Crystal, Space group, Method, Specific heat at constant volume at 298 K [kJ/(kg K)]
monoclinic SrGe2F6, "C2/c, monoclinic", r2SCAN, 0.569
Ca3TeO6, R-3, r2SCAN, 0.562
Tb2SiO4Se, Pbcm, r2SCAN, 0.308
rhombohedral La2MgPdO6, "R-3, rhombohedral", r2SCAN, 0.391
monoclinic LaTeO4F, "C2/m, monoclinic", r2SCAN, 0.400
monoclinic FeSn2(BO3)2, "C2/m, monoclinic", r2SCAN+U+rVV10, 0.458
trigonal ScGaTeO6, "P-31c, trigonal", r2SCAN, 0.480
triclinic HgVO3, "P-1, triclinic", r2SCAN+rVV10, 0.318
tetragonal CsRb2SiF7, "P4/mbm, tetragonal", r2SCAN, 0.490
triclinic lithium ditungstate (Li2W2O7), "P-1, triclinic", r2SCAN, 0.400
triclinic MgTaV2O6, "P1, triclinic", r2SCAN+U, 0.465
Ca2TiSn2O8, C2/m, r2SCAN, 0.507
orthorhombic Ba4SeS3, "Cmmm, orthorhombic", r2SCAN+rVV10, 0.266
monoclinic sodium yttrium pyrophosphate (NaYP2O7), "P2_1, monoclinic", r2SCAN, 0.642
KOH·4H2O, P21/c, r2SCAN+rVV10, 1.39
monoclinic Sr3Pt2O6, "C2/c, monoclinic", r2SCAN, 0.299
monoclinic BaSe2F10, "C2/c, monoclinic", r2SCAN+rVV10, 0.560
tetragonal K5La4Si4O16F, "I-4, tetragonal", r2SCAN, 0.499
orthorhombic Tl2GeO3, "Cmc2_1, orthorhombic", r2SCAN+rVV10, 0.234
rhombohedral aluminum nitride (AlN), "R3m, rhombohedral", r2SCAN, 0.724
tetragonal Rb2ScSi4O10F, "I4/m, tetragonal", r2SCAN, 0.604
orthorhombic Na2CaVO(PO4)2, "Pnma, orthorhombic", r2SCAN+U, 0.754
monoclinic ZnN4H8Cl2, "C2/m, monoclinic", r2SCAN+rVV10, 0.847
BaMg3TiN4, Cm, r2SCAN, 0.542